Simulation summary

Task: estimate the HSE06 result for MgHfPd<sub>2</sub> (space group Cmmm, no. 65).
Answer: theoretical E<sub>gap</sub> 0.00 eV